DFT results

TASK run on an O vacancy near the interface of SiO2 on Si0.75Ge0.25(110) strained to Si, 0.3 Å into the amorphous SiO2 from interface 1, at a site bonded to 2 Si (remark: one site in one model; one charge is only metastable; includes a wider rearrangement of the stack; the same calculation in HSE06 missed its lab check) finished: (0/-1) charge transition level above the VBM of Si₀.₇₅Ge₀.₂₅ = 2.71 eV, (0/-2) charge transition level above the VBM of Si₀.₇₅Ge₀.₂₅ = 1.78 eV, (-1/-2) charge transition level above the VBM of Si₀.₇₅Ge₀.₂₅ = 0.84 eV
TASK run on germanium interstitial (Ge_i) in the vicinity of the interface between HfO₂/SiO₂ and Si₀.₇₅Ge₀.₂₅(001) coherently strained to silicon, 0.3 Å into the Si0.75Ge0.25 from interface 4, the lower (001) face of Si0.75Ge0.25 against SiO2, bonded to 3 Ge + 2 Si at charge +2, bonded to 1 Ge + 1 H + 1 Si at charge -1 (remark: one site in one model; one charge is only metastable; the same calculation in HSE06 missed its lab check) finished: (+2/+1) charge transition level above the VBM of Si₀.₇₅Ge₀.₂₅ = -0.29 eV
TASK run on N on Si's site near the interface of pseudomorphic Si0.75Ge0.25 on Si(001), 7.9 Å from interface 1 on the Si₀.₇₅Ge₀.₂₅ side (remark: one site in one model; the same calculation in HSE06 missed its lab check) finished: (0/-1) charge transition level above the VBM of Si₀.₇₅Ge₀.₂₅ = 0.48 eV